Calculated properties

compound  space group  system  theory  remark  result
Cs$_3$InP$_2$  Ibam  -  r²SCAN+D4+SOC  doubtful  m$_h$* (harmonic average over directions) 1.474 m₀
N$_3$ScW  P2$_1$/m  -  DFT (PBEsol)  doubtful  m$_h$* (harmonic average over directions) 2.131 m₀
CuHgNaS$_4$Si  I$\bar{4}$  -  DFT (r2SCAN)  -  m$_h$* (harmonic average over directions) 1.734 m₀
K2SrOsO6  Fm-3m  -  r²SCAN+D3(BJ)  doubtful  m$_h$* (harmonic average over directions) 2.766 m₀
C$_6$K$_2$N$_6$RuZn  Fm$\bar{3}$m  -  DFT (PBEsol)  -  m$_h$* (harmonic average over directions) 1.757 m₀
Ca2MgTe3  P-3m1  -  DFT (r2SCAN)  -  m$_h$* (harmonic average over directions) 0.377 m₀
LiInS2  R-3m  -  TM  doubtful  m$_h$* (harmonic average over directions) 0.719 m₀
Be$_2$N$_3$P  Cmc2$_1$  -  r²SCAN+D3(BJ)-ATM  -  m$_h$* (harmonic average over directions) 0.961 m₀
Pb2SSe  I-42d  -  DFT (r2SCAN)  doubtful  m$_h$* (harmonic average over directions) 0.594 m₀
Cl$_2$Cs$_2$F$_4$Ti  C2/m  -  DFT (PBEsol)  doubtful  m$_h$* (harmonic average over directions) 3.842 m₀
AuO$_2$Sc  P6$_3$/mmc  +1% biaxial strain parallel to (0001), zero out-of-plane strain  LAK  -  m$_h$* (harmonic average over directions) 0.669 m₀
Mg2SrS3  P-3m1  -  DFT (PBEsol)  -  m$_h$* (harmonic average over directions) 0.463 m₀
BaC$_4$Sr  P$\bar{1}$  -  optB88-vdW  doubtful  m$_h$* (harmonic average over directions) 4.082 m₀
rhombohedral BaCaS<sub>2</sub>O<sub>8</sub>  R-3  -  DFT (PBEsol)  -  m$_h$* (harmonic average over directions) 2.334 m₀; G$_{Hill}$ 26.42 GPa; Hill Young's modulus E$_H$ 67.52 GPa; elastic constant C$_{11}$ 90.14 GPa; elastic constant C$_{12}$ 36.56 GPa
Ca$_3$I$_2$MgNP  Pm  -  TM  doubtful  m$_h$* (harmonic average over directions) 0.691 m₀
BaCu$_2$S$_3$SeSi  P1  -  AK13  -  m$_h$* (harmonic average over directions) 1.225 m₀